Simulation summary

formula, system, theory, remark, "Zn 2p3/2 binding energy (referenced to the vacuum level of the adsorbate-free surface, calibrated to one measured line) [eV]"
bare amorphous InGaZnO4, "surface Zn atom (bonded to 3 O, and to P of the adsorbate; 1.6 Å below the adsorbate-free surface's top heavy atom) beside intact adsorbed PH3, coverage 0.86 per nm²", HSE06 ΔSCF on r²SCAN+rVV10 geometries, "its lab check passed, but had no case like this; one small patch, and a learned potential made the glass; its calibration, in a metal, may not carry over", 1027.84
"(0001)-oriented wurtzite-phase ZnO, surface-hydroxylated to 5.6 bridging OH groups/nm²", "surface Zn atom (bonded to 4 O, and to Cl of the adsorbate; 1.2 Å below the adsorbate-free surface's top heavy atom) beside reacted BCl3 (split into BCl (on O) and 2 × Cl (on Zn)), coverage 0.92 × 10¹⁴ cm⁻²", PBEsol ΔSCF on r²SCAN+rVV10 geometries, "its lab check passed, but had no case like this; the slab has an unscreened polarization field; the slab's own field lowers the top's lines by roughly 0.2 eV against the substrate's; its calibration, in a metal, may not carry over; other products may be lower", 1024.24